Simulation summary

Formula	Case	Functional	Remark	c-axis optical effective mass of the undoped host at the same electron density in the rigid-band approximation [m_e]	in-plane (⊥ c) electron optical mass for the rigid-band host at equal carrier concentration [m_e]
α-Ga2O3 (R-3c) with Ge/(Ge+Ga) = 6.25% (2.6×10²¹ cm⁻³)	periodically repeated neutral dopants, lattice constants fixed at the undoped r2SCAN values, no SOC	r²SCAN	the same calculation in HSE06 missed its lab check	0.563	0.526
Cl-doped GaN (P63mc, 2.78% of N sites substituted, 1.2×10²¹ cm⁻³)	periodically repeated neutral dopants, lattice constants fixed at the undoped r2SCAN values, no SOC	r²SCAN	the same calculation in HSE06 missed its lab check	0.562	0.630
Zn2SnO4 (P4122):Ce_Zn 12.5%, 3.1×10²¹ cm⁻³	periodic neutral impurity centers, 4 O in the first coordination shell, pristine r2SCAN lattice vectors, non-SOC calculation	LAK on r²SCAN geometries	the same calculation in HSE06 missed its lab check	0.566	0.579
hexagonal InN (P63mc) in which Ge substitutes for 1.39% of the In (dopant concentration 4.5×10²⁰ cm⁻³)	periodically repeated neutral dopants, lattice constants fixed at the undoped r2SCAN values, no SOC	LAK on r²SCAN geometries	the same calculation in HSE06 missed its lab check	0.307	0.334
HfS2 (P-3m1) with Cl replacing 2.08% of the S atoms, i.e. 6.2×10²⁰ Cl atoms per cm³	layered bulk, neutral dopants in a periodic supercell, undoped r2SCAN+rVV10 lattice parameters, without SOC	TASK on r²SCAN+rVV10 geometries	the same calculation in HSE06 missed its lab check	3.63	0.504
Mo-substituted Zn2SnO4 (P4122) (3.12% Zn-site substitution, [Mo] = 7.7×10²⁰ cm⁻³)	periodic neutral impurity centers, 6 O in the first coordination shell, pristine r2SCAN lattice vectors, non-SOC calculation	TASK on r²SCAN geometries	the same calculation in HSE06 missed its lab check	0.421	0.414
anatase-phase TiO2 (space group I41/amd) with 1.56% of the O atoms replaced by H (9.1×10²⁰ cm⁻³)	periodically repeated neutral dopants, lattice constants fixed at the undoped r2SCAN values, no SOC	TASK on r²SCAN geometries	the same calculation in HSE06 missed its lab check	6.26	0.638